First-principles data

compound	symmetry	case	theory	remark	final-state energy E_FS for N2 dissociation (adjacent fragments, RPBE) [eV]
Fe8Ga	R-3	(10-11) surface	RPBE	on (10−11), next to Fe	-0.70